{"compound": "InGaZnO4 quenched into the amorphous state at 270 K ps⁻¹", "system": "O atom (bonded to 1 In, 1 Ga and 1 Zn; 2.59 Å from the defect) at an O vacancy holding one H (charge +1; as H on metal; the missing O was bonded to 2 In and 2 Ga; nearest metals Ga at 1.9 Å, In at 2.2 Å, Ga at 2.6 Å, In at 2.8 Å and In at 3.5 Å)", "method": "HSE06 on r²SCAN geometries", "remark": "such values missed their lab check; a learned potential made the glass", "¹⁷O quadrupolar coupling constant C_Q [MHz]": 5.87}